compound; case; method; remark; result
clean silicon (100) surface with p(2×2) ordering of buckled dimers; reaction SiH4 → SiH3* + H*, supercell area of 1.18 nm²; r2SCAN+rVV10; -; "Si-Si separation at the saddle point (bond formed in the reaction) 2.80 Å; dTS(H–Si) of the bond formed in the reaction 1.61 Å; dTS(Si–H) of the bond cleaved in the reaction 1.71 Å; lower bound on the imaginary frequency of the transition state 168 cm-1; zero-point energy correction to the transition-state energy relative to the separated reactants 0.01 eV"
otherwise H-passivated 4H-SiC(0001); reaction SiH2Cl2(g) → SiH2Cl* + Cl* (dissociative adsorption) at two neighbouring top atoms (bare Si and bare Si), surface supercell of 0.98 nm²; r2SCAN+rVV10; its electronic state is in doubt; "d(Si–Si) at the TS (bond formed) 3.31 Å; transition-state interatomic distance of the Cl–Si bond made in the reaction 2.88 Å; TS bond length of the Si–Cl bond that is cleaved 2.08 Å; lower bound on the imaginary frequency of the transition state 187 cm-1"